Q: What does HSE06 hybrid DFT give for the (0001) Co2PtNi3 surface (R-3m) (18.5-Å-thick slab) (remark: doubtful: the cells may be in different spin or electronic states, so their differences needn't come from the stated change)?
A: The spin polarisation near the Fermi level is -21.30 % and the largest spin moment on one atom is 2.221 μB.

Task: estimate the TASK result for the (11-20) surface of RbAlSbH (R3m) (8.7 Å film).
Answer: ionization potential 3.71 eV

Task: estimate the PBEsol+DMFT result for the point defect Ag_Ni in MgNi2 (Fd-3m) (1 in every 16 substituted).
Answer: largest lasting moment of a d shell in the paramagnet 0.142 μB and largest instantaneous moment of a d shell 0.967 μB

Task: estimate the DFT (PBEsol) result for VGe2 (P6222).
Answer: volume 14.3 Å³ per atom

Task: estimate the r²SCAN+SOC result for the (0 0 1) TaNb5Ru6 surface (Immm) (12.6-Å-thick slab).
Answer: work function 4.47 eV

Q: What does rMS-RPBEl give for the (1 1 0) Sn3GeSe4 surface (P2/c) (10.5-Å-thick slab)?
A: The electron affinity is 3.47 eV.

Q: What does MACE-MPA-0 (machine-learned potential) give for the (1 1 0) CeSi2 surface (I41/amd) (5.7-Å-thick slab)?
A: The surface energy is 1.01 J/m².

Task: estimate the HSE06 hybrid DFT result for the (010) surface of Sb2Se3 (P21/m) (8.0 Å film).
Answer: surface energy 0.07 J/m²

Task: estimate the DFT-LDA result for the (0001) surface of rhombohedral Ni3Se2 (R32) (14.2 Å film).
Answer: density of states within about 0.2 eV of the Fermi level 0.748 states/eV per atom

Q: What does r2SCAN meta-GGA give for the neutral point defect V_Sr (site 1 of 3) in Sr9CaSi6 (C2/m) (simulation box of 32 atoms)?
A: The density of states within about 0.4 eV of the Fermi level is 0.610 states/eV per atom.

Q: What does PET-OMat-S (machine-learned potential) give for the point defect Se_N (5-fold site) in Mg3BN3 (P63/mmc) (1 in every 24 substituted)?
A: The substitution energy is 0.87 eV.

Task: estimate the PET-OMAD-S (machine-learned potential) result for the (0 0 1) PdPtAs4 surface (P21/c) (9.0-Å-thick slab).
Answer: surface energy 0.97 J/m²